Computed values

| formula | symmetry | method | formation energy from the elements [eV per atom] |
|---|---|---|---|
| Ni14PtZn | Amm2 | r2SCAN meta-GGA | 0.0 |
| FeSb3(PO4)4 | Pm | r²SCAN+U | -2.1 |
| MnPd4Au4 | I4/mmm | r2SCAN meta-GGA | -0.2 |
| BaPd2InSn | P4/nmm | r2SCAN meta-GGA | -0.7 |
| TlInUCl6 | P-31c | r²SCAN+U | -1.7 |
| La2InGe2 | Pbam | r2SCAN meta-GGA | -0.9 |
| Nb2Ag | Fmmm | r2SCAN meta-GGA | 0.1 |
| Hf3Cu2Au | P4mm | r2SCAN meta-GGA | -0.3 |